First-principles data

Hf5TiC3N3 (space group P3m1), substitutional O impurity at the C site (O_C) (site 1 of 3), 1 in 9
functional: r²SCAN
cell length a: 3.217 angstrom
c-axis lattice parameter: 15.66 angstrom
mean dopant–neighbour distance over the 6 closest atoms: 2.344 angstrom
relative variation of the volume per atom: -0.111 %

Pd2Se3 (space group R-3c)
functional: TM
electronic DOS in a window of about ±0.4 eV centered on the Fermi energy: 0.530 states/eV per atom

Co4PdSe8 (space group I-4m2), substitutional Fe impurity at the Co site (Fe_Co), 1 in 8
functional: r²SCAN
electronic DOS in a window of about ±0.4 eV centered on the Fermi energy: 0.509 states/eV per atom
near-EF spin polarization: -0.33 %
net spin magnetisation per cell: 2.093 Bohr magnetons
largest local magnetic moment (spin contribution): 2.661 Bohr magnetons

PdNiP, thin film exposing the (100) face, about 14 Å thick (on the ordered crystal's own axes)
functional: HSE
work function Φ: 5.17 eV